Computed values

| compound | symmetry | theory | remark | result |
|---|---|---|---|---|
| Li2PdPt | R3m | r2SCAN | with most of the surface rearranged | elongation of the equilibrium shape 1.01; flatness of the equilibrium shape 1; mean surface energy of the equilibrium shape 1.251 J/m²; formation energy of a 5 nm particle -0.389 eV per atom; sphericity of the equilibrium shape 0.95 |
| zinc tetraphosphide | #92 | r²SCAN+rVV10 | - | elongation of the equilibrium shape 1.092; flatness of the equilibrium shape 1; share of the equilibrium shape on its main form of face 40 %; mean surface energy of the equilibrium shape 0.80 J/m²; formation energy of a 5 nm particle -0.036 eV per atom; sphericity of the equilibrium shape 0.94 |
| Hf2Al3C4 | P63/mmc | r2SCAN | - | elongation of the equilibrium shape 1; flatness of the equilibrium shape 1.21; mean surface energy of the equilibrium shape 2.10 J/m²; formation energy of a 5 nm particle -0.409 eV per atom |
| La$_3$Pd$_5$Si (lanthanum palladium silicide) | #74 | r²SCAN+rVV10 | - | elongation of the equilibrium shape 1.03; flatness of the equilibrium shape 1.06; share of the equilibrium shape on its main form of face 30 %; mean surface energy of the equilibrium shape 1.304 J/m²; formation energy of a 5 nm particle -0.693 eV per atom; sphericity of the equilibrium shape 0.95 |